formula; space group; system; functional; remark; result
Sc2Ba2AsP; Imma; -; rVV10; -; density of states within about 0.4 eV of the Fermi energy 1.060 states/eV per atom
V3Ti3C4Si2; P3m1; -; r2SCAN meta-GGA; -; density of states within about 0.4 eV of the Fermi energy 0.389 states/eV per atom
V2NbS3; R32; -; HSE06 hybrid DFT; -; density of states within about 0.4 eV of the Fermi energy 0.546 states/eV per atom
A15 Mo3Ga; Pm-3n; -; vdW-DF2; -; density of states within about 0.4 eV of the Fermi energy 0.457 states/eV per atom
Ge3Se4; Pbam; -; DFT (PBEsol); -; density of states within about 0.4 eV of the Fermi energy 0.257 states/eV per atom
Ir10CrTa; C2/m; -; AM05+SOC; -; "density of states within about 0.4 eV of the Fermi energy 0.816 states/eV per atom; highest spin magnetic moment among all atomic sites 1.253 μ_B; maximum on-site orbital magnetic moment (absolute value) 0.074 μ_B"
antiperovskite InSc3N; Pm-3m; -; AM05; -; density of states within about 0.4 eV of the Fermi energy 0.459 states/eV per atom
ZrSc2Ba3O9; P-3m1; (11-20) in-plane biaxial strain of +4.5%; HSEsol+SOC; -; "density of states within about 0.4 eV of the Fermi energy 0.578 states/eV per atom; ΔE vs. the undeformed cell 40.65 meV atom⁻¹; average in-plane stress (tensile positive) 9.108 GPa"
AlTiNb2C2; P63mc; -; rev-vdW-DF2; -; density of states within about 0.4 eV of the Fermi energy 0.328 states/eV per atom
Pt10GaSn; P-1; -; DFT-LDA; -; density of states within about 0.4 eV of the Fermi energy 0.858 states/eV per atom
Fe2Pt5Ni; I4/mmm; -; r2SCAN meta-GGA; -; "density of states within about 0.4 eV of the Fermi energy 0.706 states/eV per atom; near-EF spin polarization -44.86 %; maximum zone-centre vibrational frequency of the computational cell 227.8 1/cm; highest spin magnetic moment among all atomic sites 3.537 μ_B; mixing energy relative to Ni3Fe and Pt3Fe in the Pm-3m structure -23.02 meV atom⁻¹"
FeIn2Cu3S6; C2; -; PBEsol+SOC; not the ground state; "density of states within about 0.4 eV of the Fermi energy 0.367 states/eV per atom; highest spin magnetic moment among all atomic sites 3.144 μ_B; maximum on-site orbital magnetic moment (absolute value) 0.055 μ_B"
Al6SbAsTe4; C2/m; -; DFT-LDA; -; density of states within about 0.4 eV of the Fermi energy 0.278 states/eV per atom
TiWGe2Si2; F222; -; BLYP+SOC; -; density of states within about 0.4 eV of the Fermi energy 0.363 states/eV per atom
Sn2MoHfS8; C2/m; under biaxial strain of +1.5% in the (010) plane, other dimensions fixed; r2SCAN meta-GGA; -; "density of states within about 0.4 eV of the Fermi energy 0.434 states/eV per atom; ΔE vs. the undeformed cell 3.309 meV atom⁻¹; average in-plane stress (tensile positive) 1.521 GPa"
PNbO4; I41/a; -; r2SCAN meta-GGA; -; density of states within about 0.4 eV of the Fermi energy 0.387 states/eV per atom
MgCuZn2Se4; I-42m; -; BEEF-vdW; -; density of states within about 0.4 eV of the Fermi energy 0.612 states/eV per atom
Ba6InGaO10; I-42m; +3% biaxial strain in the (001) plane, other dimensions held; DFT-LDA; -; density of states within about 0.4 eV of the Fermi energy 1.145 states/eV per atom
Ga2ScLa; Cmmm; -; revTPSS; -; density of states within about 0.4 eV of the Fermi energy 0.636 states/eV per atom
Ni2Co2Mn; C2/m; -; PBEsol+SOC; -; "density of states within about 0.4 eV of the Fermi energy 1.555 states/eV per atom; highest spin magnetic moment among all atomic sites 2.221 μ_B; maximum on-site orbital magnetic moment (absolute value) 0.058 μ_B"
Ga2Ni2YMg; C2/m; -; r2SCAN+rVV10; -; density of states within about 0.4 eV of the Fermi energy 0.583 states/eV per atom
SrSb2; P21/m; -; r2SCAN-L; -; density of states within about 0.4 eV of the Fermi energy 0.189 states/eV per atom
PbAlCa6O2; Fm-3m; -; LAK; -; density of states within about 0.4 eV of the Fermi energy 0.456 states/eV per atom
Ta3AgAu; I4mm; -; HSE06 hybrid DFT; -; "density of states within about 0.4 eV of the Fermi energy 0.466 states/eV per atom; maximum zone-centre vibrational frequency of the computational cell 185.3 1/cm; mixing energy relative to Ta3Au2 and Ta3Ag2 in the I4/mmm structure -3.800 meV atom⁻¹"